First-principles data

Compound & System & Functional & Remark & Result \\
\hline
Si(100)-(2×1), with one OH and one H on each dimer, and every OH on the same side of the row & band of the Si-O stretch of OH bonded to Si (2 modes per cell) at the reacting site before the step O-H* + HfCl4 → O-HfCl3* + HCl, 1.2 nm² cell & DFT-PBEsol & not checked against measurements; rough, from few k-points & integrated IR absorption intensity per cell, summed over both in-plane polarisations 160 km/mol \\
a-SiO2 (4.1 OH/nm²) & band of the antisymmetric C-H stretch of CH2 bonded to C and N (mixed with the symmetric C-H stretch of CH3 bonded to C; 2 modes per cell) at the reacting site after the step O-H* + O-Hf(NEtMe)3* → (O)2Hf(NEtMe)2* + HNEtMe (earlier: Hf(NEtMe)4 binds at O-H and loses NEtMe as HNEtMe), 1.5 nm² cell & r2SCAN+rVV10 & not checked against measurements; one small patch, and a learned potential made the glass; the product may have lower forms & IIR per cell (E ⊥ surface) 5.8 km/mol \\